{"formula": "Y2ZrC3", "sg": "I4/mmm", "xc": "MACE-MPA-0 (machine-learned potential)", "isotropic shear modulus μ (Hill approximation) [GPa]": 77.01, "VRH-averaged elastic modulus E [GPa]": 194.1, "elastic stiffness c11 [GPa]": 233.8, "elastic stiffness c12 [GPa]": 79.25, "elastic stiffness c13 [GPa]": 86.65, "elastic stiffness c33 [GPa]": 240.7}
{"formula": "TaNb2Au6Al3", "sg": "Cmmm", "xc": "PET-OMAD-S (machine-learned potential)", "isotropic shear modulus μ (Hill approximation) [GPa]": 41.93, "VRH-averaged elastic modulus E [GPa]": 115.7, "Voigt-Reuss-Hill Poisson ratio ν_VRH": 0.380, "speed of sound (longitudinal, polycrystalline) [km/s]": 3.964, "polycrystalline transverse sound velocity [km/s]": 1.743, "Debye temperature Θ_D from the average sound velocity [K]": 230.9}
{"formula": "Sr2GeN2F2", "sg": "P-3m1", "xc": "PET-MAD-S 1.6 (machine-learned potential)", "isotropic shear modulus μ (Hill approximation) [GPa]": 11.35, "VRH-averaged elastic modulus E [GPa]": 32.11, "elastic stiffness c11 [GPa]": 85.82, "elastic stiffness c12 [GPa]": 40.92, "elastic stiffness c13 [GPa]": 47.51, "elastic stiffness c33 [GPa]": 140.8}
{"formula": "SnGeC6", "sg": "P3m1", "xc": "PET-MAD-S 1.6 (machine-learned potential)", "isotropic shear modulus μ (Hill approximation) [GPa]": 108.8, "VRH-averaged elastic modulus E [GPa]": 276.2, "elastic stiffness c11 [GPa]": 298.8, "elastic stiffness c12 [GPa]": 92.28, "elastic stiffness c13 [GPa]": 157.2, "elastic stiffness c33 [GPa]": 466.0}
{"formula": "Sc2TiZn", "sg": "P4/mmm", "xc": "MACE-MPA-0 (machine-learned potential)", "isotropic shear modulus μ (Hill approximation) [GPa]": 39.82, "VRH-averaged elastic modulus E [GPa]": 101.5, "elastic stiffness c11 [GPa]": 139.3, "elastic stiffness c12 [GPa]": 23.04, "elastic stiffness c13 [GPa]": 64.82, "elastic stiffness c33 [GPa]": 89.80}
{"formula": "AlGaO2Cl2", "sg": "Pmm2", "xc": "rVV10", "isotropic shear modulus μ (Hill approximation) [GPa]": 31.35, "VRH-averaged elastic modulus E [GPa]": 77.63, "Voigt-Reuss-Hill Poisson ratio ν_VRH": 0.238}
{"formula": "WNi2Ag", "sg": "P4/mmm", "xc": "MACE-MPA-0 (machine-learned potential)", "isotropic shear modulus μ (Hill approximation) [GPa]": 63.17, "VRH-averaged elastic modulus E [GPa]": 166.8, "elastic stiffness c11 [GPa]": 270.4, "elastic stiffness c12 [GPa]": 94.14, "elastic stiffness c13 [GPa]": 114.0, "elastic stiffness c33 [GPa]": 211.8}
{"formula": "In2Ga2STe2Se", "sg": "Pm", "xc": "rVV10", "isotropic shear modulus μ (Hill approximation) [GPa]": 12.90, "VRH-averaged elastic modulus E [GPa]": 33.17, "maximum phonon frequency at Γ (simulation cell) [cm-1]": 259.7, "formation energy referenced to the Pm phases of In2Ga2SSe3 and In2Ga2STe3 [meV atom⁻¹]": -3.198, "Voigt-Reuss-Hill Poisson ratio ν_VRH": 0.285}
{"formula": "Cd3Hg3Se2Te4", "sg": "C222", "xc": "PET-MAD-S 1.6+D3(BJ) (machine-learned potential)", "isotropic shear modulus μ (Hill approximation) [GPa]": 12.60, "VRH-averaged elastic modulus E [GPa]": 34.45, "maximum phonon frequency at Γ (simulation cell) [cm-1]": 172.5, "formation energy referenced to the I-4m2 phases of Hg3SeTe2 and Cd3SeTe2 [meV atom⁻¹]": 0.668, "Voigt-Reuss-Hill Poisson ratio ν_VRH": 0.367, "speed of sound (longitudinal, polycrystalline) [km/s]": 2.970}
{"formula": "YSn3As4", "sg": "Pm-3m", "xc": "DFT (LDA)", "isotropic shear modulus μ (Hill approximation) [GPa]": 40.40, "VRH-averaged elastic modulus E [GPa]": 103.6, "maximum phonon frequency at Γ (simulation cell) [cm-1]": 207.9, "formation energy referenced to the Fm-3m phases of SnAs and YAs [meV atom⁻¹]": 77.62, "Voigt-Reuss-Hill Poisson ratio ν_VRH": 0.282, "speed of sound (longitudinal, polycrystalline) [km/s]": 4.463}
{"formula": "Cd2Hg2ZnSe5", "sg": "R3m", "xc": "Stillinger-Weber (force field)", "isotropic shear modulus μ (Hill approximation) [GPa]": 24.36, "VRH-averaged elastic modulus E [GPa]": 63.71, "elastic stiffness c11 [GPa]": 95.28, "elastic stiffness c12 [GPa]": 39.79, "elastic stiffness c13 [GPa]": 34.52, "elastic stiffness c33 [GPa]": 89.55}
{"formula": "CsLiS", "sg": "P63/mmc", "xc": "PET-OMAD-S (machine-learned potential)", "isotropic shear modulus μ (Hill approximation) [GPa]": 11.85, "VRH-averaged elastic modulus E [GPa]": 30.44, "elastic stiffness c11 [GPa]": 33.99, "elastic stiffness c12 [GPa]": 19.61, "elastic stiffness c13 [GPa]": 14.01, "elastic stiffness c33 [GPa]": 49.79}
{"formula": "NbCoP", "sg": "P-62m", "xc": "MACE-MPA-0 (machine-learned potential)", "isotropic shear modulus μ (Hill approximation) [GPa]": 114.4, "VRH-averaged elastic modulus E [GPa]": 303.0, "elastic stiffness c11 [GPa]": 416.6, "elastic stiffness c12 [GPa]": 188.9, "elastic stiffness c13 [GPa]": 240.0, "elastic stiffness c33 [GPa]": 422.7}
{"formula": "Pb2HgSeS2", "sg": "C2/c", "xc": "MACE-MPA-0 (machine-learned potential)", "isotropic shear modulus μ (Hill approximation) [GPa]": 13.70, "VRH-averaged elastic modulus E [GPa]": 34.57, "Voigt-Reuss-Hill Poisson ratio ν_VRH": 0.262, "speed of sound (longitudinal, polycrystalline) [km/s]": 2.379, "polycrystalline transverse sound velocity [km/s]": 1.352, "Debye temperature Θ_D from the average sound velocity [K]": 147.4}
{"formula": "BaSrMg4Ag6", "sg": "P6/mmm", "xc": "PET-OMat-S (machine-learned potential)", "isotropic shear modulus μ (Hill approximation) [GPa]": 21.65, "VRH-averaged elastic modulus E [GPa]": 56.18, "elastic stiffness c11 [GPa]": 70.55, "elastic stiffness c12 [GPa]": 30.61, "elastic stiffness c13 [GPa]": 31.95, "elastic stiffness c33 [GPa]": 88.64}
{"formula": "Sr3CaPt4Ga2", "sg": "C2", "xc": "MACE-MPA-0 (machine-learned potential)", "isotropic shear modulus μ (Hill approximation) [GPa]": 31.32, "VRH-averaged elastic modulus E [GPa]": 80.76, "maximum phonon frequency at Γ (simulation cell) [cm-1]": 179.3, "formation energy referenced to the Immm phases of Ca2Pt2Ga and Sr2Pt2Ga [meV atom⁻¹]": 7.063, "Voigt-Reuss-Hill Poisson ratio ν_VRH": 0.289, "speed of sound (longitudinal, polycrystalline) [km/s]": 3.496}